Calculated properties

r2SCAN+rVV10 predicts that adsorbed H2O2 on Si(110):H with every surface Si site bearing one H (coverage 0.80 × 10¹⁴ cm⁻², molecular state) (remark: at best metastable, as a reacted form is lower in r2SCAN+rVV10) has a closest-contact distance between adsorbate H and surface H atoms not bonded to each other of 1.96 Å, a largest O-H bond length change upon adsorption of 0.004 Å and a largest change in O-O bond length on adsorption of -0.002 Å.